compound; system; method; remark; result
amorphous In-Ga-Zn oxide (In:Ga:Zn = 3:1:2); "O atom (of a hydroxyl; neighbours Ga at 1.92 Å (which has 5 O), Zn at 1.94 Å (5 O); H at 0.988 Å; 0.99 Å from the defect) at an O vacancy holding two H (charge +2; as one H on metal and a hydroxyl; the missing O was bonded to 2 In and 1 Ga; nearest metals In at 2.1 Å, In at 2.4 Å, Ga at 2.4 Å, Ga at 3.2 Å and Zn at 3.5 Å)"; LAK on r2SCAN geometries; "such values missed their lab check; a learned potential made the glass"; "¹⁷O NMR quadrupolar coupling parameter C_Q -5.11 MHz; quadrupolar asymmetry parameter η_Q 0.32"
Si; Ga–Sn complex (Ga_Si–Sn_Si), charge 0, spin 1/2, about C3v symmetry, nucleus: Si with 4 Si at 2.35 to 2.36 Å, 5.94 Å from the atom with the most spin, mean of 3 alike; HSE06; "probably depends on the cell's size; the isotropic part lacks core polarization"; "isotropic ²⁹Si hyperfine parameter A_iso -3.09 MHz; anisotropic part b of the silicon-29 hyperfine interaction (where A∥ = a + 2b) -1.78 MHz"
clean Al(111) surface; "Cl atom (bonded to B, and to Al of the surface; one of 2 alike) of intact adsorbed BCl3, surface coverage 0.91 nm⁻²"; RPBE ΔSCF on r2SCAN+rVV10 geometries; its lab check passed, but had no case like this; Fermi-referenced Cl 2p3/2 XPS binding energy calibrated to a single measured peak 199.42 eV
SiH3CH2CHCH2* → CH2CHCH2* + SiH3* on Si-terminated PtSi(011) (b < a < c); -; harmonic transition-state theory on RPBE//rev-vdW-DF2; -; "log10 k_fwd (s⁻¹) at 200 °C 1.9; log10 k_fwd (s⁻¹) at 300 °C 3.9; log10 k_fwd (s⁻¹) at 400 °C 5.3; log10 of the reverse rate constant in s⁻¹ at 300 °C, per site at unit coverages -0.8; log10 of the reaction probability per gas-surface collision at 300 °C -7.9"
gas-phase dissociation W(NtBu)(NMe2)⁻ → W(NMe2)⁻ + NtBu; -; ωB97M-V//ωB97X-D3(BJ); "not checked against measurements; a ground state's spin is unsure"; reaction energy for dissociation at 0 K 5.90 eV
amorphous indium-zinc oxide (1:3 In:Zn); "In atom (neighbours O at 2.16, 2.18, 2.18, 2.20, 2.23 and 2.34 Å; nearest metal Zn at 3.03 Å), no defects, quench #4"; LAK ΔSCF on r2SCAN geometries; "not checked against measurements; a learned potential made the glass"; ΔE_B(In 3d) with respect to the pristine-film In average -0.02 eV
free-standing (011) slab of antipolar orthorhombic (Pbca) ZrO2 with 3 cation layers; clean slab, indexed to a 10.1 × 5.3 × 5.1 Å bulk cell; r2SCAN+rVV10; "not checked against measurements; the film left that phase as it relaxed, and what it became depends on the search"; "average bond length of 2-fold coordinated surface O 1.97 Å; average Bader charge on surface O atoms bonded to 2 cations -1.23 e; average bond length of 3-fold coordinated surface O 2.17 Å; average Bader charge on surface O atoms bonded to 3 cations -1.34 e"
gaseous ScF2; -; PBE0-D3(BJ); -; "permanent electric dipole moment 2.93 D; HOMO energy, E_HOMO -5.12 eV; calculated E_LUMO − E_HOMO 2.80 eV; zero-point vibrational energy 9.1 kJ mol⁻¹; standard entropy S° at 298 K 277 J/(mol K); harmonic vibrational frequency of the most intense IR band 715 cm⁻¹"